Computed values

HSE06 gives W2Co3Pt4 [C2/m] (remark: doubtful: it includes the strain energy of another functional's geometry) a ΔEf of -0.22 eV per atom.

r²SCAN gives AlAu2 [Pnma] a ΔEf of -0.32 eV per atom. Measurements on AlAu2 (γ) find a formation enthalpy of -104.7 kJ/mol.